* diamond (carbon), Nb substitutional, charge +1, Nb relaxed off the site: DFT-HSE06 (remark: from a small supercell, whose images affect the defect strongly) distance from Nb to C (the 3 nearest C among the neighbors of Nb and of its starting site) 1.82 Å, stretching force constant between Nb and C (the 3 nearest C among the neighbors of Nb and of its starting site) 38.7 eV/Å², distance from Nb to C (the 4th nearest C among the neighbors of Nb and of its starting site) 2.11 Å, stretching force constant between Nb and C (the 4th nearest C among the neighbors of Nb and of its starting site) 14.6 eV/Å²